First-principles data

reaction of the HF2⁻ anion with Ge(GeH3)2(OH)–SiH3 (model compound for SiGe) that cleaves the Ge–Si linkage in water, microsolvated by 3 additional H2O, c(etchant) = 1 mol/L, direct path without an adduct by r2SCAN-D4/SMD//B3LYP-D4 (remark: this method missed its lab check; the change with temperature is unreliable; ωB97M-V's barriers for Ge and SiGe are far above those from measured etch rates) => log10(k_Eyring/s⁻¹) per bond at 80 °C with 1 mol/L etchant -9.6
breaking of the Si-O bond in Si(OH)3-OB(OH)3⁻ (a model cluster for borosilicate glass) by OH⁻ in aqueous solution, 3 additional explicit water molecules, 1 M etchant, associative mechanism by LC-ωPBE-D3(BJ)/SMD//B3LYP-D4 (remark: this method missed its lab check; the change with temperature is unreliable; continuum solvation is poor at so high a charge) => log10(k_Eyring/s⁻¹) per bond at 80 °C with 1 mol/L etchant 0.7
aq. H2SO5 oxidation of Si(GeH3)(OH)2-GeH3 (Si-Ge bond, SiGe cluster model), concerted oxidation pathway, 3 extra explicit waters, 1 mol L⁻¹ pre-associated etchant by LC-ωPBE-D3(BJ)/SMD//B3LYP-D4 (remark: this method missed its lab check; the change with temperature is unreliable; a structure keeps a stray imaginary mode; ωB97M-V's barriers for Ge and SiGe are far above those from measured etch rates) => log10 of the Eyring rate constant per bond (s⁻¹) at 80 °C and 1 M preassociated etchant -5.0, log10 of the Eyring rate constant per bond (s⁻¹) at 130 °C and 1 M preassociated etchant -4.0
oxidation of SiH(SiH3)2-SiH3 (a cluster analogue of silicon) at its Si-Si linkage by H2O2 plus HCl in aqueous media, concerted oxidation pathway, 3 extra explicit waters, 1 mol L⁻¹ pre-associated etchant by ωB97M-V/C-PCM//B3LYP-D4 (remark: this method missed its lab check; the change with temperature is unreliable) => log10 of the Eyring rate constant per bond (s⁻¹) at 80 °C and 1 M preassociated etchant -9.6
combined attack of HF(aq) and H3O⁺(aq) that cleaves the Si–N bond in silicon nitride modeled as the cluster Si(NHSiH3)(OH)2-NHSiH3, 3 extra explicit H2O, [preassociated etchant] = 1 M, associative mechanism by ωB97M-V/C-PCM//B3LYP-D4 (remark: this method missed its lab check; the change with temperature is unreliable; rough, as its top isn't a saddle; ωB97M-V's Si-N barriers are far below those from measured etch rates) => log10 of the Eyring rate constant per bond (s⁻¹) at 80 °C and 1 M preassociated etchant 7.2
Si nitride Si-N bond cleavage by H2F3⁻ (Si(NHSiH3)3-NH2 cluster, aqueous phase), 3 additional explicit water molecules, 1 M etchant, associative mechanism by LC-ωPBE-D3(BJ)/SMD//B3LYP-D4 (remark: this method missed its lab check; the change with temperature is unreliable; ωB97M-V's Si-N barriers are far below those from measured etch rates) => log10(k_Eyring/s⁻¹) per bond at 80 °C with 1 mol/L etchant 7.2
aqueous cleavage of the Si-O bond of Si(OH)3-OCH3 (a cluster model of deposited SiO2) by F⁻, 3 additional explicit water molecules, 1 M etchant, associative mechanism by DLPNO-CCSD(T)/CBS//B3LYP-D4 plus ωB97M-V/SMD solvation (remark: this method missed its lab check; the change with temperature is unreliable) => log10(k_Eyring/s⁻¹) per bond at 80 °C with 1 mol/L etchant 0.0
the aqueous cleavage of the Si-C bond of Si(OH)3-CH2SiH3 (a cluster model of SiC or SiCO) by OH⁻, 2 further explicit waters, etchant at 1 mol/L, associative path by PBE0-D3(BJ)/SMD//B3LYP-D4 (remark: this method missed its lab check; the change with temperature is unreliable) => log10(k_Eyring/s⁻¹) per bond at 80 °C with 1 mol/L etchant -2.2
reaction of the HF2⁻ anion with Si(SiH3)2(OH)–GeH3 (model compound for SiGe) that cleaves the Si–Ge linkage in water, 3 additional explicit water molecules, 1 M etchant, associative mechanism by r2SCAN-D4/SMD//B3LYP-D4 (remark: this method missed its lab check; the change with temperature is unreliable; rough, as its top isn't a saddle; ωB97M-V's barriers for Ge and SiGe are far above those from measured etch rates) => log10(k_Eyring/s⁻¹) per bond at 80 °C with 1 mol/L etchant 2.8
the aqueous cleavage of the Ge-Si bond of GeH2(SiH3)-SiH3 (a cluster model of SiGe) by HF with H3O⁺, 3 further explicit waters, etchant at 1 mol/L, its parts already together, direct path with no adduct by PBE0-D3(BJ)/SMD//B3LYP-D4 (remark: this method missed its lab check; the change with temperature is unreliable; ωB97M-V's barriers for Ge and SiGe are far above those from measured etch rates) => log10 of the Eyring rate constant per bond (s⁻¹) at 80 °C and 1 M preassociated etchant -24.5
Si–O bond cleavage in SiF3-OSiH3 (a cluster model of SiO2) by H2SO4 in aqueous solution, 3 extra explicit H2O, [preassociated etchant] = 1 M, associative mechanism by ωB97M-V/C-PCM//B3LYP-D4 (remark: this method missed its lab check; the change with temperature is unreliable) => log10 of the Eyring rate constant per bond (s⁻¹) at 80 °C and 1 M preassociated etchant 1.4, log10 of the Eyring rate constant per bond (s⁻¹) at 160 °C and 1 M preassociated etchant 1.8
Si–N bond-breaking step in wet etching of silicon nitride by aqueous OH⁻ (SiF-NH at one corner of a Si4(NH)6 cage cluster, H at the others), 3 additional explicit water molecules, 1 M etchant, associative mechanism by LC-ωPBE-D3(BJ)/SMD//B3LYP-D4 (remark: this method missed its lab check; the change with temperature is unreliable; ωB97M-V's Si-N barriers are far below those from measured etch rates) => log10(k_Eyring/s⁻¹) per bond at 80 °C with 1 mol/L etchant 2.8
Si–Ge bond cleavage in SiH2(OH)-Ge(GeH3)3 (a cluster model of SiGe) by HF in aqueous solution, 3 additional explicit water molecules, 1 M etchant, associative mechanism by LC-ωPBE-D3(BJ)/SMD//B3LYP-D4 (remark: this method missed its lab check; the change with temperature is unreliable; ωB97M-V's barriers for Ge and SiGe are far above those from measured etch rates) => log10(k_Eyring/s⁻¹) per bond at 80 °C with 1 mol/L etchant 0.6
aqueous oxidation of the Si-Si bond of Si(OH)-Si across the dimer of a nine-atom cage cut from Si(100) and capped with H (a cluster model of silicon) by peracetic acid, 1 M etchant, +3 explicit H2O, multi-step oxidation by LC-ωPBE-D3(BJ)/SMD//B3LYP-D4 (remark: this method missed its lab check; the change with temperature is unreliable) => log10(k_Eyring/s⁻¹) per bond at 80 °C with 1 mol/L etchant -3.0
aqueous cleavage of the Si-Si bond of SiH(OH)-SiH2 in the ring SiH(OH)(SiH2)3 (a cluster model of amorphous silicon) by HF, 3 additional explicit water molecules, 1 M etchant, associative mechanism by ωB97M-V/C-PCM//B3LYP-D4 (remark: this method missed its lab check; the change with temperature is unreliable) => log10(k_Eyring/s⁻¹) per bond at 80 °C with 1 mol/L etchant 2.4
the aqueous cleavage of the Si-N bond of Si(OH)3-N(SiH3)2 (a cluster model of silicon nitride) by water (helped by ethylenediamine), 3 further explicit waters, etchant at 1 mol/L, associative path by r2SCAN-D4/SMD//B3LYP-D4 (remark: this method missed its lab check; the change with temperature is unreliable; ωB97M-V's Si-N barriers are far below those from measured etch rates) => log10(k_Eyring/s⁻¹) per bond at 80 °C with 1 mol/L etchant 3.4